DFT results

transition-state theory on optB88-vdW//r²SCAN+rVV10 (no better than guessing on published processes) predicts that the initial uptake of (ethylcyclopentadienyl)(pyrrolyl)ruthenium after the inhibitor acetylacetone (enol) (100 Pa; a full layer wherever it stays) on clean Ru(0001) vs. SiOCH modelled as methylated a-SiO2 with 2.8 Si-CH3/nm² and 1.4 OH/nm² (P_prec = 10 Pa) (remark: r2SCAN+rVV10 missed its lab check on sticking probabilities; first steps on ideal surfaces, not a film's selectivity; one patch of a glass that a learned potential made; the slab may have a lower form; this approach missed its lab check on selectivity; uptake on Ru(0001) is rough) has a log10 uptake rate on Ru(0001) minus log10 uptake rate on SiOCH at 150 °C of -6.3, a log10 uptake rate on Ru(0001) minus log10 uptake rate on SiOCH at 250 °C of -6.0 and a log10 uptake rate on Ru(0001) minus log10 uptake rate on SiOCH at 350 °C of -5.8.